PET-OMAD-S (machine-learned potential) run on Sr₂NbTiO₆ [P4/mmm], at 3 GPa finished: volume = 12 Å³/atom
TPSS run on Sb4S3Se3, sheet (remark: doubtful) finished: ionization energy = 5.6 eV
PBE+U run on NaLiMn₃O₆ [C2] finished: net magnetic moment = 0.5 μB/atom
r2SCAN run on ordered W₀.₅Mo₀.₅Se₁.₅Te₀.₅, nanosheet, +1.5% uniaxial strain in its plane, at right angles to a shortest lattice vector finished: hole mass (harmonic mean over directions) = 0.537 m_e
SevenNet-0 (machine-learned potential) run on CdYPd [P6̄2m] (remark: without LO-TO splitting) finished: highest zone-center phonon frequency = 134 cm-1
PW91 run on Na₂ZnNbO₄ [P6̄m2] finished: formation energy = -1.8 eV/atom
r2SCAN run on anatase TiO₂ [I4₁/amd], +3% biaxial strain in the (001) plane, other dimensions held finished: energy relative to the unstrained cell = 30.25 meV/atom, mean in-plane stress, positive in tension = 13.05 GPa
HSE06 run on CrMn₂Te₃ [C2/m] finished: net magnetic moment = 0.2 μB/atom
LDA run on GeO₂ [Pa3̄] finished: formation energy = -1.8 eV/atom; vs measured: GeO2 (phase not stated): formation enthalpy = -535 kJ/mol
PBE run on LaScO₃ [P2₁/m] (remark: doubtful) finished: hole mass (harmonic mean over directions) = 2.132 m_e
PET-OMat-S (machine-learned potential) run on ordered Ta₀.₂Nb₀.₈P [C2/m] finished: shear modulus (Hill average) = 49.39 GPa, Young's modulus (Hill average) = 134.4 GPa, Poisson's ratio (Hill average) = 0.361, longitudinal speed of sound in a polycrystal = 5.659 km/s, transverse speed of sound in a polycrystal = 2.641 km/s, elastic Debye temperature = 347.1 K
PBEsol run on HfTiN [Cmmm], +3.6% uniaxial strain along [001], other dimensions held finished: mean distance to the nearest neighbour = 2.129 Å, shortest distance from Ti to its first shell of neighbours = 2.095 Å, longest distance from Ti to its first shell of neighbours = 2.127 Å
LDA run on ordered KCl₀.₅Br₀.₅ [R3̄m] finished: lowest optical phonon at the zone centre (negative if imaginary) = 97.99 cm⁻¹
r2SCAN run on CdPSe₃, nanosheet, +2% biaxial strain in its plane (remark: doubtful) finished: energy relative to the unstrained cell = 6.065 meV/atom, mean in-plane stress, positive in tension = 1.363 N/m
BLYP run on HfW3Si4 [Pmm2] (remark: doubtful: it includes the strain energy of another functional's geometry) finished: formation energy = 0.1 eV/atom
PBEsol run on ordered Sn₀.₂₅Ge₀.₂₅Si₀.₅O₂ [Pmmm] finished: longest distance from O to its first shell of neighbours = 2.196 Å
PBEsol run on CdBr2, sheet, on the lattice of CdCl2 (remark: without LO-TO splitting) finished: highest zone-center phonon frequency = 197 cm-1
r2SCAN run on NaMgGaO₃ [C2/c] finished: density = 3.938 g/cm³, mean distance to the nearest neighbour = 1.929 Å, lattice constant a = 5.659 Å, lattice constant b = 9.708 Å, lattice constant c = 5.540 Å, β of the conventional cell = 113.9 °
WC run on ScAlO₃ [R3̄] finished: mean electron effective mass = 2.47 m_e
MACE-MPA-0 (machine-learned potential) run on Ga₂AlNAs₂ [Pm] finished: elastic Debye temperature = 323.9 K
PBEsol run on TaNbCr4 [F-43m], +1% biaxial strain in the (001) plane finished: volume = 14 Å³/atom
rev-vdW-DF2 run on NbMoS₂Se₂ [P6̄m2], -1.5% biaxial strain in the (0001) plane finished: strain normal to the (0001) plane = 0.569 %
MACE-MPA-0 (machine-learned potential) run on wurtzite GaP [P63mc] finished: elastic constant C44 = 35.96 GPa
r2SCAN run on Al₂B₄N₃P₃ [P3m1] (remark: doubtful: it includes the strain energy of another functional's geometry) finished: formation energy = 0.0 eV/atom
EAM (force field) run on NiCuAl₂ [R3m] (remark: doubtful: it relaxed to a cell whose proportions differ from the given one's by over 8%; without LO-TO splitting) finished: highest zone-center phonon frequency = 299 cm-1
PBEsol run on Ta3VN4O4 [Cm], -3% uniaxial strain along [010] finished: volume = 13 Å³/atom
PBE run on LiHg [P-6m2] finished: formation energy = -0.3 eV/atom; vs measured: LiHg (Pm-3m): formation enthalpy = -20.8 kcal/mol
rVV10 run on ZrPtAs2Br2 [Pm] finished: density = 6.884 g/cm³, mean distance to the nearest neighbour = 2.655 Å, lattice constant a = 5.367 Å, lattice constant b = 3.665 Å, lattice constant c = 7.554 Å, β of the conventional cell = 104.7 °
MACE-MPA-0 (machine-learned potential) run on Mg3Sb2P4 [P-43m] finished: lowest optical phonon at the zone centre (negative if imaginary) = 91.16 cm⁻¹
PBE run on TiTaSi₄ [F222], at 8 GPa finished: longest distance from Ti to its first shell of neighbours = 3.183 Å, change in volume = -4.430 %
PBEsol run on Cd₃Mg₄O₇ [Imm2] finished: volume = 14 Å³/atom
GFN1-xTB (tight binding) run on In₃P₂As [C222₁] finished: volume = 27 Å³/atom